## VFeIrPt (No. 47)
r²SCAN results
mean net atomic charge of V from Bader analysis: 1.27 e
mean net atomic charge of Fe from Bader analysis: 0.60 e
mean net atomic charge of Ir from Bader analysis: -0.88 e
mean net atomic charge of Pt from Bader analysis: -0.99 e